| Formula | Symmetry | Functional | Formation enthalpy [eV per atom] |
|---|---|---|---|
| trigonal Ti$_{3}$MoIr$_{2}$ | P$\bar{3}$m1 | PBEsol | -0.76 |